According to HSE06 on r2SCAN geometries, an O atom (bonded to 2 In and 2 Zn; 2.88 Å from the defect) at interstitial H (charge -1; as H on metal; nearest metals Zn at 1.6 Å, Ga at 2.0 Å, Zn at 2.2 Å, Zn at 2.8 Å and Ga at 2.9 Å) in a-InGaZnO4 obtained at a quenching rate of 3 K ps⁻¹ (remark: such values missed their lab check; a learned potential made the glass; usually not the lowest form at this charge) has a nuclear quadrupole coupling constant C_Q of ¹⁷O of 3.94 MHz.